Calculated properties

Au4SnSiS6 (space group Cm)
functional: DFT (r2SCAN)
formation energy: -0.33 eV/atom

Ga3AsSb2 (space group P-4m2, #115)
functional: optB88-vdW
calculated band gap E_g: 0.00 eV

Hg6S3Se2Te (space group P-4m2)
functional: Stillinger-Weber (force field)
remark: without LO-TO splitting
ω_max(Γ): 337 cm^-1

Ta-Pt compound Ta3Pt (space group Pm-3n, #223)
functional: MACE-MPA-0 (machine-learned potential)
bulk modulus B: 305 GPa

Ba2ZnAl7 (space group P-4m2)
functional: hybrid DFT (HSE06)
elastic tensor component C44: 27.31 GPa
Hill-averaged Poisson ratio: 0.245
v_L (polycrystal): 5.092 km s⁻¹
polycrystalline transverse sound velocity: 2.961 km s⁻¹
elastic-constant Debye temperature T_D: 342.4 K

CaPt3B (calcium platinum boride) (space group P4mm, #99)
functional: PET-OMAD-S (machine-learned potential)
bulk modulus B: 169 GPa

ScBi3Se4Te2 (space group Cm, #8)
functional: DFT (r2SCAN)
calculated minimum direct band gap: 0.994 eV

TaV2Ge6 (tantalum vanadium germanide) (space group C222, #21)
functional: vdW-DF3-opt1
atomic volume: 14.9 Å³ per atom